{"formula": "monoclinic HfO2", "case": "Ir atom occupying a Hf lattice site (Ir_Hf), spin magnetic moments of 1 and 0 μB in charge states 0 and -1, respectively", "xc": "r²SCAN + one-dimensional multiphonon theory with HSE06 coupling", "remark": "the host also self-traps holes; from an extrapolated curve; other routes probably dominate; such values missed their lab check badly, and real capture can be far faster", "hole-capture cross section of the -1 charge state at 300 K, direct multiphonon process [cm²]": 2.1e-20}
{"formula": "wurtzite GaN", "sg": "P63mc", "case": "Si on N's site, net spin 1 μB at charge +4 and 0 μB at charge +3, in a metastable form at charge +4", "xc": "r²SCAN + one-dimensional multiphonon theory with HSE06 coupling", "remark": "it has rearranged away from the named sites; one charge is never the lowest (negative U); the same atoms are lower as another defect; an unsure charge correction; the repulsion is overstated; such values missed their lab check badly, and real capture can be far faster", "hole-capture cross section of the +3 charge state at 300 K, direct multiphonon process [cm²]": 1.9e-22}
{"formula": "4H-SiC", "sg": "P6_3mc", "case": "W atom occupying a Si lattice site (W_Si), quasi-cubic Si site, spin moment 1 μB in charge state +1 and 2 μB in charge state 0", "xc": "r²SCAN + one-dimensional multiphonon theory with HSE06 coupling", "remark": "other routes probably dominate; such values missed their lab check badly, and real capture can be far faster", "electron trapping cross-section at 300 K, direct multiphonon mechanism, trap charge +1 before capture [cm²]": 5.1e-19}
{"formula": "beta-Si3N4", "sg": "P63/m", "case": "Ge on Si's site next to a vacancy of N, on the N site with 3 Si neighbours at a mean 1.74 Å, net spin 1 μB at charge -2 and 0 μB at charge -3, in a metastable form at charge -2", "xc": "r²SCAN + one-dimensional multiphonon theory with HSE06 coupling", "remark": "it has rearranged away from the named sites; other routes probably dominate; the repulsion is overstated; such values missed their lab check badly, and real capture can be far faster", "electron trapping cross-section at 300 K, direct multiphonon mechanism, trap charge -2 before capture [cm²]": 4.1e-23}
{"formula": "Si", "case": "As in an interstitial position (As_i), spin magnetic moments of 0 and 1 μB in charge states +1 and 0, respectively", "xc": "HSE06 + one-dimensional multiphonon theory", "remark": "one vibration describes it poorly; such values missed their lab check badly, and real capture can be far faster", "hole-capture cross section of the 0 charge state at 300 K, direct multiphonon process [cm²]": 7.2e-16, "hole-capture cross section of the 0 charge state at 150 K, direct multiphonon process [cm²]": 3.9e-16, "hole-capture cross section of the 0 charge state at 450 K, direct multiphonon process [cm²]": 8.7e-16, "direct multiphonon rate coefficient for hole capture at T = 300 K into the defect with initial charge q = 0 [cm³/s]": 1.1e-08, "thermal activation energy of σp near 300 K, hole capture by the defect in charge state 0 [eV]": 0.02}
{"formula": "Ga1 In1 O4 Zn1", "sg": "P2/m", "case": "vacancy–Li defect pair (V_O–Li_Zn), cation-ordered structure, O site coordinated by 3 In + 1 Zn (mean distance 2.12 Å), total magnetic moment 1 μB for q = 0 and 0 μB for q = -1", "xc": "r²SCAN + one-dimensional multiphonon theory with HSE06 coupling", "remark": "one charge is never the lowest (negative U); one charge would lose its carrier to a band; such values missed their lab check badly, and real capture can be far faster", "electron trapping cross-section at 300 K, direct multiphonon mechanism, trap charge 0 before capture [cm²]": 1.5e-17}